{"formula": "methyl-functionalized amorphous SiO2 (model of SiOCH) with 2.8 Si-CH3/nm² and 1.4 OH/nm²", "case": "reaction O-H* + Ru(C6H6)(chd) → O-Ru(C6H6)(chd·H)* (Ru(C6H6)(chd) = (benzene)(1,3-cyclohexadiene)ruthenium), 1.45 nm² cell", "xc": "ωB97M-V//r²SCAN+rVV10", "remark": "r2SCAN+rVV10 missed its lab check on barriers; a lower path may exist; one patch of a glass that a learned potential made; the slab may have a lower form", "ΔE‡ (from the adsorbed state) [eV]": 1.04, "ΔE‡ relative to the separated reactants [eV]": 0.13}
{"formula": "H-terminated Si(111) (one H per surface Si atom)", "case": "etch step (*Si)SiHF2 + H2O(g) → *SiH + SiHF2(OH)(g) (H2O breaking the last Si-Si back bond), 1.15 nm² cell", "xc": "r²SCAN+rVV10", "remark": "this method missed its lab check on barriers", "intrinsic activation barrier (referenced to the adsorbed reactants) [eV]": 1.23, "saddle-point energy relative to the separated-reactant asymptote [eV]": 1.00, "transition-state energy relative to the adsorbed products [eV]": 2.18, "overall barrier height (greatest energy of any state above any preceding one, desorption steps included) [eV]": 1.23}
{"formula": "Si3N4 (amorphous, 4.3 F and 4.3 NH per nm² of surface)", "case": "reaction N-H* + HfCp(NMe2)3 → N-Hf(C5H5)(NMe2)2* + HNMe2 (HfCp(NMe2)3 = (cyclopentadienyl)tris(dimethylamido)hafnium), 1.16 nm² cell", "xc": "ωB97M-V//r²SCAN+rVV10", "remark": "r2SCAN+rVV10 missed its lab check on barriers; crowded by its periodic images; its edge-sharing tetrahedra may be unusually reactive; one patch of a glass that a learned potential made; other bonds change too; the adsorbed molecule has a nearly broken bond; the slab has a lower form", "ΔE‡ (from the adsorbed state) [eV]": 0.76}
{"formula": "hydroxylated m-HfO2(-111) (2.3 terminal OH nm⁻², 2.3 bridging OH nm⁻²)", "case": "reaction O-Hf(NEtMe)3* → O-HfH(NEtMe)2* + MeN=CHMe (β-hydride elimination; following O-H* + Hf(NEtMe)4 → O-Hf(NEtMe)3* + HNEtMe; the grafted Hf is bonded to two O of the surface), 1.31 nm² cell", "xc": "rev-vdW-DF2//r²SCAN+rVV10", "remark": "not checked against measurements", "barrier height [eV]": 1.95, "barrier for the back reaction of the adsorbed products [eV]": 0.33, "overall kinetic barrier for reaction and desorption (largest cumulative climb between any state and a later one) [eV]": 2.08}
{"formula": "otherwise Cl-covered Ge(001)-2×1", "case": "reaction Ge2H6(g) → GeH3* + GeH3* (dissociative adsorption) at the two atoms of one dimer (bare Ge and bare Ge), 2.56 nm² cell", "xc": "HSE06-D3(BJ)//r²SCAN+rVV10 with a ωB97M-V cluster correction", "remark": "r2SCAN+rVV10 missed its lab check on barriers; a lower path may exist", "transition-state energy relative to the adsorbed state [eV]": 1.26, "ΔETS with reactants at infinite separation as reference [eV]": 0.35, "backward reaction barrier [eV]": 2.71}
{"formula": "Si0.5Ge0.5(100)-(2×1):Cl (1 Cl per dimer atom)", "case": "reaction Cl* + Si2H6 → SiH3* + SiH3Cl, 1.22 nm² cell", "xc": "rev-vdW-DF2//r²SCAN+rVV10", "remark": "r2SCAN+rVV10 missed its lab check on barriers; a lower, reacted state exists; one random arrangement of the alloy", "ΔE‡ (from the adsorbed state) [eV]": 1.63}
{"formula": "amorphous Al2O3 surface bearing 7.2 OH groups per nm²", "case": "reaction O-H* + Hf(MeCp)2Me(OMe) → O-Hf(MeCp)2(OMe)* + CH4 (Hf(MeCp)2Me(OMe) = methoxo(methyl)bis(methylcyclopentadienyl)hafnium), 2.22 nm² cell", "xc": "HSE06-D3(BJ)//r²SCAN+rVV10", "remark": "r2SCAN+rVV10 missed its lab check on barriers; includes a rearrangement of the surface; one patch of a glass that a learned potential made; the slab has a lower form", "ΔE‡ (from the adsorbed state) [eV]": 0.71}
{"formula": "bare TiN(100) surface", "case": "reaction Mo(PhEt)2 → Mo(PhEt)* + PhEt* (Mo(PhEt)2 = bis(ethylbenzene)molybdenum) at a full inhibitor layer of pyridine (bound by pyridine → C5H4N* + ½ H2; 4.5 per nm²), less one molecule per cell,, 1.78 nm² cell", "xc": "optB88-vdW//r²SCAN+rVV10", "remark": "not checked against measurements; from a constrained structure, not a true saddle", "ΔE‡ (from the adsorbed state) [eV]": 5.30}